DFT results

Zn2MnN3(100) slab (Cmc21), 9.4 Å thick film by PBEsol+DMFT (remark: not the ground state) → maximum long-time d-shell magnetic moment in the paramagnetic phase 1.743 Bohr magnetons, maximum instantaneous local moment of a d shell 2.345 Bohr magnetons
A15 Mo3Si (Pm-3n), silicon-site manganese (Mn_{Si}), 1-in-8 replacement by DFT-r2SCAN (remark: doubtful) → substitutional energy 1.37 eV
AgSCO3F3 (R-3), nanosheet, 1 layer thick by SevenNet-l3i5+D3(BJ) (machine-learned potential) → formation energy per atom -1.24 eV per atom
perovskite FeYO3(100) slab, 11.1 Å thick film by DFT-HSE06 (remark: doubtful: it includes the strain energy of another functional's geometry) → surface energy γ 0.66 J/m2
ZrS2, (001) film, about 13 Å thick by DFT-PBEsol → E_vac − E_CBM 5.42 eV
AlFe2W (P4/mmm) by DFT-PBEsol → formation energy per atom -0.21 eV per atom
W3NbS6Se2 (P-6m2) by r2SCAN+rVV10 → a-axis length 3.234 Å, c lattice constant 25.23 Å
Na3Sr2CaSb2Bi (Amm2) by HISS → calculated VBM–CBM gap 1.54 eV